DFT results

compound & method & energy change from the start [eV] \\
\hline
Si: silicon with 3 Si added, in charge state +2, structure ef86e3 & PBEsol & 1.28 \\